Within ωB97X-D3(BJ), an intermediate of the gas-phase ligand exchange MoCl5 + AlI3 → MoCl4I + AlClI2 (doublet, with both the old and the new bonds) is found to have a Mo–Cl separation for the bond that undergoes scission in the reaction of 2.56 Å, a MBO(Mo–Cl) for the bond broken during the reaction of 0.57, an Al–I separation for the bond that undergoes scission in the reaction of 2.59 Å, a MBO(Al–I) for the bond broken during the reaction of 0.71, a d(Mo–I) for the bond formed by the reaction of 2.83 Å and a Mo-I MBO (bond formed on reaction) of 0.72.
the reactant complex of the gas-phase reaction MoO2Cl2 + C6H5OH → MoO2(OC6H5)Cl + HCl (singlet; second reactant: a molecular model of a phenolic hydroxyl; surface modeled: an oxidised carbon mask, or a resist) was studied in ωB97X-D3(BJ), where its Mo–Cl separation for the bond that undergoes scission in the reaction equals 2.29 Å, its MBO(Mo–Cl) for the bond broken during the reaction equals 0.92, its H–O separation for the bond that undergoes scission in the reaction equals 0.97 Å, its MBO(H–O) for the bond broken during the reaction equals 0.94, its d(Mo–O) for the bond formed by the reaction equals 2.50 Å and its Mo-O MBO (bond formed on reaction) equals 0.16.
the TS for the gas-phase reaction of MoCl₅ with HOSiH₂OSiH₂OH to give Mo(OSiH₂OSiH₂OH)Cl₄ and HCl (doublet path; second reactant: a molecular model of a pair of neighbouring silanols; surface modeled: silica) was studied in ωB97X-D3(BJ), where its distance between the Mo and Cl atoms of the bond being broken equals 2.60 Å, its Mo-Cl Mayer bond order (breaking bond) equals 0.60, its distance between the H and O atoms of the bond being broken equals 1.29 Å, its H-O Mayer bond order (breaking bond) equals 0.31, its distance between the Mo and O atoms of the bond being made equals 1.96 Å and its Mayer bond order of the developing molybdenum–oxygen bond equals 0.69.
the product complex of the gas-phase ligand exchange MoO2Cl2 + AlH3 → MoH(O)2Cl + AlH2Cl (singlet) was studied in ωB97X-D3(BJ), where its Mo–Cl separation for the bond that undergoes scission in the reaction equals 2.46 Å, its MBO(Mo–Cl) for the bond broken during the reaction equals 0.69, its Al–H separation for the bond that undergoes scission in the reaction equals 3.93 Å, its MBO(Al–H) for the bond broken during the reaction equals 0.00, its d(Mo–H) for the bond formed by the reaction equals 1.68 Å and its Mo-H MBO (bond formed on reaction) equals 0.93.
Within ωB97X-D3(BJ), the vapor-phase ligand metathesis of MoO₂Br₂ with AlCl₃ giving MoO₂BrCl and AlBrCl₂ is found to have a new Mo–Cl bond length in the first product of 2.24 Å, a Mo–Cl Mayer bond order in the first product (new bond) of 1.00, a charge on Mo in the first product from Hirshfeld population analysis of 0.86 e, a length of the newly formed Al–Br bond in the second product of 2.22 Å, a second-product Mayer bond order for the newly created Al–Br bond of 1.27 and a q_Hirshfeld(Al) in product 2 of 0.51 e.
Within ωB97X-D3(BJ), the gas-phase reaction MoCl5 + SiH(OSiH3)3 → MoHCl4 + SiCl(OSiH3)3 (second reactant: a molecular model of a hydride; surface modeled: silica) is found to have a bond length r(Mo–Cl) (reactant 1, reacting bond) of 2.28 Å, a MBO of the reacting Mo–Cl bond in reactant 1 of 1.13, a Hirshfeld partial charge on the Mo atom of the first reactant of 0.65 e, an internuclear distance of the reacting Si–H bond in the second reactant of 1.47 Å, a Mayer bond order of the reacting Si-H bond in the second reactant of 0.97 and a reaction-site Si charge in the second reactant from Hirshfeld population analysis of 0.56 e.
the homogeneous gas reaction MoCl₄ + SiH₃ → MoCl₃ + SiH₃Cl (abstraction route) was studied in ωB97X-D3(BJ), where its bond length r(Mo–Cl) (reactant 1, reacting bond) equals 2.22 Å, its MBO of the reacting Mo–Cl bond in reactant 1 equals 1.12 and its Hirshfeld partial charge on the Mo atom of the first reactant equals 0.61 e.
Within ωB97X-D3(BJ), the insertion channel of the gas-phase SiH₂ + MoCl₅ reaction leading to Mo(SiH₂Cl)Cl₄ is found to have a bond length r(Mo–Cl) (reactant 1, reacting bond) of 2.28 Å, a MBO of the reacting Mo–Cl bond in reactant 1 of 1.13 and a Hirshfeld partial charge on the Mo atom of the first reactant of 0.65 e.
Within ωB97X-D3(BJ), the gas-phase protolysis MoCp(CO)2(NO) + HCl → MoCl(CO)2(NO) + CpH is found to have a new Mo–Cl bond length in the first product of 2.31 Å, a Mo–Cl Mayer bond order in the first product (new bond) of 0.88, a charge on Mo in the first product from Hirshfeld population analysis of 0.47 e, a length of the newly formed H–C bond in the second product of 1.11 Å and a second-product Mayer bond order for the newly created H–C bond of 0.92.
the gas-phase ligand exchange MoCl5 + SiH(CH3)3 → MoHCl4 + SiCl(CH3)3 was studied in ωB97X-D3(BJ), where its bond length r(Mo–Cl) (reactant 1, reacting bond) equals 2.28 Å, its MBO of the reacting Mo–Cl bond in reactant 1 equals 1.13, its Hirshfeld partial charge on the Mo atom of the first reactant equals 0.65 e, its internuclear distance of the reacting Si–H bond in the second reactant equals 1.49 Å, its Mayer bond order of the reacting Si-H bond in the second reactant equals 0.94 and its q_Hirshfeld(Si) in reactant 2 equals 0.36 e.
Within ωB97X-D3(BJ), the vapor-phase ligand metathesis of MoO₂I₂ with AlCl₃ giving MoO₂ClI and AlCl₂I is found to have a new Mo–Cl bond length in the first product of 2.24 Å, a Mo–Cl Mayer bond order in the first product (new bond) of 1.00 and a charge on Mo in the first product from Hirshfeld population analysis of 0.82 e.
Within ωB97X-D3(BJ), gaseous MoCl2(OEt) (name: dichloro(ethoxo)molybdenum) is found to have a distance between the central Mo atom and a coordinating Cl atom of 2.271 Å, a distance between Mo and O of 1.841 Å, an angle between two Mo–Cl bonds of 123 degrees and a Cl–Mo–O angle of 118 degrees.
the vapor-phase ligand metathesis of MoOCl₄ with Al(C₂H₅)₃ giving MoO(C₂H₅)Cl₃ and Al(C₂H₅)₂Cl was studied in ωB97X-D3(BJ), where its bond length r(Mo–Cl) (reactant 1, reacting bond) equals 2.27 Å, its MBO of the reacting Mo–Cl bond in reactant 1 equals 1.09, its Hirshfeld partial charge on the Mo atom of the first reactant equals 0.82 e, its internuclear distance of the reacting Al–C bond in the second reactant equals 1.96 Å, its Mayer bond order of the reacting Al-C bond in the second reactant equals 1.03 and its q_Hirshfeld(Al) in reactant 2 equals 0.57 e.
the gas-phase ligand exchange MoCl4 + Si2H6 → MoHCl3 + SiH3SiH2Cl was studied in ωB97X-D3(BJ), where its bond length r(Mo–Cl) (reactant 1, reacting bond) equals 2.22 Å, its MBO of the reacting Mo–Cl bond in reactant 1 equals 1.12, its Hirshfeld partial charge on the Mo atom of the first reactant equals 0.61 e, its internuclear distance of the reacting Si–H bond in the second reactant equals 1.49 Å, its Mayer bond order of the reacting Si-H bond in the second reactant equals 0.95 and its reaction-site Si charge in the second reactant from Hirshfeld population analysis equals 0.2 e.
the gas-phase protolysis MoCl5 + CH3CH(CH3)OH → Mo(CH3CH(CH3)O)Cl4 + HCl was studied in ωB97X-D3(BJ), where its bond length r(Mo–Cl) (reactant 1, reacting bond) equals 2.28 Å, its MBO of the reacting Mo–Cl bond in reactant 1 equals 1.13, its Hirshfeld partial charge on the Mo atom of the first reactant equals 0.65 e, its internuclear distance of the reacting H–O bond in the second reactant equals 0.96 Å and its Mayer bond order of the reacting H-O bond in the second reactant equals 0.98.